Computed values

According to rev-vdW-DF2, SiBr2CH3 adsorbed on Sc/Si-terminated ScSi(010) (axes c < a < b) (remark: some starts fell apart, so it may be short-lived) has a smallest bond length between C of the adsorbate and Sc of the surface of 2.63 angstrom, a smallest bond length between H of the adsorbate and Sc of the surface of 2.29 angstrom, a smallest bond length between Si of the adsorbate and Sc of the surface of 2.70 angstrom, a smallest bond length between Br of the adsorbate and Sc of the surface of 2.87 angstrom, a longest C–H bond in the adsorbed species of 1.11 angstrom and a d(C–Si) in the adsorbate of 1.94 angstrom.